Simulation summary

## SnPt3Ca2 in R-3m, Au_Pt center, 1 of 12 replaced
PET-OMat-S (machine-learned potential) results
substitution energy: 0.59 eV

## YSb4Te7 in P-3m1, Sn substituting for Sb (3-fold site), 1 in 12
rVV10 results
substitution energy: -0.99 eV

## HgCd4O5 in C2/m, Cl_O center (next to 6 Cd), 1 of 15 replaced
GGA-PBEsol results
substitution energy: 0.90 eV

## Pd2LaBaSb2 in P-3m1, Bi_Sb center, 1 of 8 replaced
rMS-RPBEl results
remark: doubtful: it includes the strain energy of another functional's geometry
substitution energy: 0.61 eV

## GaRh2V in I4/mmm, Fe_Rh center, 1 of 16 replaced
MACE-MPA-0 (machine-learned potential) results
substitution energy: 0.93 eV

## PdNa2H4 in I4/mmm, Ag_Pd center, 1 of 4 replaced
WC results
remark: doubtful: it includes the strain energy of another functional's geometry
substitution energy: 2.28 eV

## Nb2Ta8C5 in P-1, Hf_Ta center (site 1 of 4), 1 of 16 replaced
r²SCAN results
substitution energy: -0.10 eV

## lithium niobite (LiNbO2), W_Nb center, 1 of 8 replaced
r²SCAN results
remark: doubtful
substitution energy: 3.61 eV